{"compound": "m-hafnium oxide", "system": "(Si_Hf–Cuᵢ) defect complex, q = 0, S = 1/2, approximately C1 symmetry", "method": "PBEsol on HSE06 geometries", "net spin on all the Cu atoms [electrons]": 0.34, "net spin on all the Hf atoms [electrons]": 0.05, "net spin on all the O atoms [electrons]": 0.34, "net spin on all the Si atoms [electrons]": 0.27}